At the r²SCAN+rVV10 level, Sn2Sb2Te5 (P-3m1, No. 164) shows an energy per unit area required to peel a layer from the bulk of 19.6 meV/Å^2, an E_exfol/atom of 36 meV per atom, an ionisation energy I of the free-standing layer of 4.77 eV and a monolayer electron affinity of 4.20 eV.
According to r²SCAN with HSE06 band edges, Zn on Ga's site in CuZnGaSe3 (Cm) (remark: further charges may be stable) has an unpaired electron count at charge 0 of 1 and an unpaired electron count at charge -1 of 0.00.
At the r²SCAN+rVV10 with HSE06 band edges level, a Ga atom occupying a Ge lattice site in ordered GeSe0.5S0.5 (P21/m, No. 11) (at (0.36, 0.25, 0.88), Wyckoff 2e, for the growth condition that minimizes the defect's E_f) shows a ΔHf (EF = E_VBM + Eg/2) of 0.79 eV.
At the PBE0 level, S on O's site next to Zr on Hf's site in monoclinic HfO2 (P21/c) (remark: S_O–Zr_Hf(+6) has rearranged away from the named sites; S_O–Zr_Hf(+6) may not be converged; the host may rearrange around S_O(+6); S_O(+6) may not be converged) shows a binding energy for (S_O–Zr_Hf)^6+ from S_O^6+ + Zr_Hf^0 (energy released on pairing) of -0.19 eV.
According to r2SCAN, a (100)-oriented surface of Sr2Rh3IrSb4 (P-4m2, No. 115) (terminated by SrRhIrSb2 over SrRh2Sb2) has a work function φ of 3.9 eV.
At the r²SCAN+U level, the (001) surface of Y2Co(SO4)2(TeO3)2 (P-1) (ending in half a plane of Co over O) shows a computed E_gap at the surface of 2.70 eV.
According to r²SCAN+rVV10, a (010)-oriented surface of NH4Sn(SO4)F (P21/c, No. 14) (terminated by H over N, from the bulk band edges) has an E_vac − E_VBM of 5.6 eV.
According to HSE06, a (001)-oriented surface of dehydroxylated pyrophyllite (Al2Si4O11) (P-1, No. 2) (terminated by 2 O over O, from the bulk band edges) has an electron affinity χ of 2.0 eV.
At the r2SCAN level, the (100) surface of Ca4MgAu (F-43m) (ending in 2 Mg over Ca and, on the other side, ending in 2 Au over 2 Ca) shows a mean specific surface energy of 0.64 J/m2 and a mean tensile surface stress τ (in-plane average) of 0.0 N/m.
At the DD-RSH-CAM level, a Cl atom occupying an O lattice site in YScO2(O2) (Cm, No. 8) (2a (0.78, 0, 0.66)) shows a (1+/0) donor level above the valence band of 3.34 eV, a (1+/0) donor level below the conduction band of 3.60 eV, a (0/1-) acceptor level above the valence band of 3.36 eV and a (0/1-) acceptor level below the conduction band of 3.59 eV.
According to r²SCAN with HSE06 band edges, a vacant Mo site in scheelite-type strontium molybdate (at the defect's most favorable μ limit) has a ΔHf (EF = E_VBM + Eg/2) of 4.98 eV.
According to HSE06, a vacant B site paired with antisite N on the B sublattice in h-boron nitride (remark: N_B–v_B(+3) can rearrange into a lower defect; a lower state of N_B–v_B(+3) may be missing; N_B–v_B(+3) may not be converged; N_B(+2) may not be converged; v_B can rearrange into a lower defect) has a binding energy for (N_B–Va_B)^3+ from N_B^2+ + Va_B^0 + h⁺ (energy released on pairing) of 3.98 eV.
At the r2SCAN level, the (001) surface of LaZn2AlGe (P4/nmm) (ending in half a plane of La over Ge) shows a work function φ of 2.7 eV.
According to r²SCAN+rVV10 with HSE06 band edges, a Sr atom occupying an Ag lattice site in AgCuAl2Te4 (I-42m, No. 121) has a (1+/0) donor level above the valence band of 1.47 eV and a (1+/0) donor level below the conduction band of 0.02 eV.
According to DD-RSH-CAM, N on O's site in BaHfSi3O9 (P-6c2) (site 6k at 0.42 0.28 0.25) has a (0/1-) acceptor level above the valence band of 4.40 eV and a (0/1-) acceptor level below the conduction band of 4.43 eV.
According to r2SCAN, a (10-10)-oriented surface of Ca2PdGe3 (P6/mmm, No. 191) (terminated by a half layer of Ca over 2 Ge) has a Δz of surface Ca (positive away from the slab center) of 0.03 angstrom.